{"formula": "Nb3Te2", "sg": "I4/mmm, tetragonal", "xc": "r2SCAN+rVV10", "average DOS within approximately ±0.2 eV of the Fermi level [states/eV per atom]": 0.471}
{"formula": "RuNbZr2N4", "sg": "Pmm2, orthorhombic", "xc": "r2SCAN+rVV10", "average DOS within approximately ±0.2 eV of the Fermi level [states/eV per atom]": 0.576}
{"formula": "GaSc2", "sg": "I4/mmm, tetragonal", "xc": "HSE06", "average DOS within approximately ±0.2 eV of the Fermi level [states/eV per atom]": 0.703, "average v_F [10⁵ m/s]": 3.669, "Hill shear modulus [GPa]": 46.73, "E_Hill [GPa]": 115.3, "second-order elastic constant C11 [GPa]": 127.3, "second-order elastic constant C12 [GPa]": 23.89}
{"formula": "InLaAg2Si", "sg": "I4mm, tetragonal", "xc": "PBEsol", "average DOS within approximately ±0.2 eV of the Fermi level [states/eV per atom]": 0.379, "Hill shear modulus [GPa]": 38.19, "E_Hill [GPa]": 100.0, "second-order elastic constant C11 [GPa]": 137.9, "second-order elastic constant C12 [GPa]": 47.54, "second-order elastic constant C13 [GPa]": 75.72}